Calculated properties

Compound  Symmetry  System  Method  Remark  Result  experiment
Ti4C2GeCd  P-6m2  -  DFT (PBEsol)  -  lowest optical phonon frequency at Γ (imaginary shown as negative) 75.30 cm^-1; e-ph resistivity at 300 K (I ∥ ab) 13.60 uOhm cm; phonon resistivity ρ_ph parallel to c at T = 300 K 61.70 uOhm cm; electron-phonon coupling parameter 0.225; average distance an electron travels between collisions at 300 K 9.674 nm  -
Mg2In2S2Se3  P-3m1  -  HSE06+D3  -  calculated E_g 1.64 eV  -
aluminum oxide (AlO)  Immm  -  GLLB-SC  -  calculated minimum direct energy gap 3.819 eV  -
tetragonal rutile SnO2  -  biaxially strained by -3% in the (110) plane, cell otherwise fixed  HSE06 hybrid DFT  -  calculated E_g 3.59 eV  unstrained SnO2 (rutile, P42/mnm): band gap = 3.6 eV (single crystal)
RbLi2SbBr6  R-3  biaxially strained by +1.6% in the (0001) plane, cell otherwise fixed  MS2  -  calculated minimum direct energy gap 3.149 eV  -
Hf-Pd-Zn compound HfPdZn2  P4/mmm  -  r2SCAN meta-GGA  -  D(E) averaged from about 0.2 eV below to about 0.2 eV above E_F 0.544 states/eV per atom; average band velocity magnitude at E_F 5.823 10⁵ m/s; isotropically averaged Drude plasma energy 6.186 eV; ab-plane unscreened plasma frequency 6.992 eV; directionally averaged resistivity–mean free path product 8.845 10⁻¹⁶ Ω m²; in-plane ρλ product 6.886 10⁻¹⁶ Ω m²  -
TiO  P-62m  +3% biaxial strain in the (0001) plane  PET-OMat-S (machine-learned potential)  -  energy difference ΔE with respect to the unstrained lattice 24.45 meV/atom; average in-plane stress (tensile positive) 11.84 GPa  -
NiAuTe  F-43m  -  DFT (PBEsol)  without LO-TO splitting  top zone-centre optical mode 185 cm^-1  -
CsBrF2  Pnnm  at 8 GPa  DD-r2SCANH  -  calculated E_g 6.79 eV  -
Mg3Hf2TiIr3Ga3  Imm2  -  DFT (PBEsol)  doubtful  mean electronic dielectric constant ε_∞ 19.94; n_avg (long-wavelength limit, mean over directions) 4.466  -
barium lutetium oxide (Ba2Lu2O5)  P4/mmm  -  r2SCAN meta-GGA  -  theoretical density 7.571 g/cm³; ⟨d_NN⟩ 2.302 Å; unit-cell edge length a 4.307 Å; cell length c 8.331 Å; average Lu-site bond length (5 nearest neighbors) 2.154 Å  -
ordered ZrS1.5Te0.5  P3m1  -  r2SCAN+rVV10  -  bulk modulus B 33 GPa  -
chromium nitride (Cr3N2)  R-3m  -  DFT (PBEsol)  -  lowest optical phonon frequency at Γ (imaginary shown as negative) 176.6 cm^-1  -
copper indium scandium oxide (Cu3In2ScO6)  C2/m  -  DFT (PBEsol)  doubtful: differences from other cells or methods may come from unequal k-meshes, smearings or other settings  mean κ_lat (T = 300 K) 14.43 W/mK; κ_l,avg (300 K, no isotope scattering) 14.59 W/mK  -
CoNiZnSi  F-43m  -  DFT (PBEsol)  -  theoretical density 8.027 g/cm³; ⟨d_NN⟩ 2.421 Å; unit-cell edge length a 5.590 Å; average Si-site bond length (12 nearest neighbors) 2.545 Å  -
barium aluminum zirconium oxide (BaAl2ZrO6)  P-3m1  -  DFT (PBEsol)  -  mean atomic volume 12.7 Å³ per atom  -
calcium antimonide (CaSb2)  P21/m  -  PET-OMat-S (machine-learned potential)  -  maximum phonon frequency at Γ (simulation cell) 177.5 cm^-1  -
Rh-Zn-Ga compound RhZn2Ga  P4/mmm  in the RhCu2Ga lattice  AM05  -  D(E) averaged from about 0.2 eV below to about 0.2 eV above E_F 0.353 states/eV per atom; average band velocity magnitude at E_F 8.148 10⁵ m/s  -
CsK2At3  P-3m1  -  PBE0  -  calculated E_g 4.53 eV  -
Mg3ZnSe3Te  Cm  -  PBEsol+D3  -  mean atomic volume 26.6 Å³ per atom  -
ordered LiSe0.75S0.25  P3m1  sheared by +5.4% between the [0001] and [11-20] axes  DFT-LDA  -  energy difference ΔE with respect to the unstrained lattice 1.025 meV/atom; shearing stress (τ) 0.303 GPa  -
Mg-Hf-Rh compound MgHf2Rh  P4mm  at 6 gigapascals  DFT (PBEsol)  -  mean atomic volume 17.7 Å³ per atom  -
ordered BaSe0.25Te0.75  Pmmm  -0.8% biaxial strain parallel to (001)  DFT-LDA  -  mean atomic volume 38.7 Å³ per atom  -
Au-Ag-Sn-In compound Au2AgSn3In2  C222  in the Au2Ni3AgIn2 lattice  vdW-DF2  -  D(E) averaged from about 0.2 eV below to about 0.2 eV above E_F 0.386 states/eV per atom  -
Au2SbAsS4  P1  -  DD-RSH-CAM  -  calculated E_g 1.54 eV  -
Mn-Co-Tl compound Mn2Co3Tl  Cmmm  in the Mn2Co3Al lattice  PET-OMat-S (machine-learned potential)  -  lowest optical phonon frequency at Γ (imaginary shown as negative) 91.47 cm^-1  -
W-Ta-Nb-Al compound WTaNbAl9  Fmm2  -  DFT (PBEsol)  -  bulk modulus B 142 GPa  -
VZrCN  R3m  -  PBEsol+DMFT  -  calculated E_g 0.00 eV  -
Ga3Al2P4Bi  R3m  -  r2SCAN meta-GGA  -  mean atomic volume 22.4 Å³ per atom  -
Ti-Ag compound TiAg2  I4/mmm  -  AM05  doubtful: it includes the strain energy of another functional's geometry  enthalpy of formation 0.04 eV per atom  -
aluminum antimonide (AlSb)  P42/mnm  in the GaSb lattice  GLLB-SC  -  calculated E_g 1.56 eV  unstrained AlSb (phase not stated): band gap = 1.6 eV (indirect, approximate absorption edge, optical absorption)
Sr-Li-Bi compound SrLiBi  P-6m2  -  HSE06 hybrid DFT  -  θ_D from the mean sound velocity 208.0 K  -